Simulation summary

clean ruthenium (0001) surface, reaction [C2H3O2]* + HfCl4 → Cl* + [C2H3O2]HfCl3* at a full inhibitor layer of acetic acid (bound by AcOH → C2H3O2* + ½ H2; 7.6 per nm²), less one molecule per cell,, 1.57 nm² cell; rev-vdW-DF2//r²SCAN+rVV10 (remark: not checked against measurements); energy change of reaction from isolated reactants to adsorbed products -1.45 eV